DFT results

Q: What does HSE06 give for Ba1 Fe4 O7 [P63/m]?
A: The calculated electronic band gap is 3.29 eV.